Computed values

dolomite-type BaSn(BO3)2 by r2SCAN meta-GGA → specific heat capacity at constant volume cV (T = 298 K) 0.432 J/(g K)
NbNiGe (Pnma) by r2SCAN meta-GGA → rms vibrational amplitude of niobium along a single axis at T = 0 K 0.035 angstrom, rms vibrational amplitude of nickel along a single axis at T = 0 K 0.042 angstrom, rms vibrational amplitude of germanium along a single axis at T = 0 K 0.037 angstrom
MnPtO4 (Cmmm) by r2SCAN+U (remark: has imaginary modes) → largest imaginary phonon frequency -71 1/cm
graphite (carbon) (P63/mmc), T/K = 300 by r2SCAN+rVV10 → median vg of heat-carrying phonons along the direction of lowest κ 2.2 km s⁻¹, median lifetime of heat-carrying phonons along the direction of lowest thermal conductivity 12 ps